At the WC level, WVO4 in Cmmm, no. 65 ([100] axis strained uniaxially by +2.4%) shows a net magnetic moment μ of 0.3 μB per atom.
At the r2SCAN level, BiMnVO6 in P42nm, no. 102 shows a net magnetic moment μ of 0.4 μB per atom.
According to LDA, MnCuTi2O6 in R3 has a net magnetic moment μ of 0.4 μB per atom.
According to optB88-vdW, Mo3ReS5Se3 in P3m1 has a net magnetic moment μ of 0.0 μB per atom.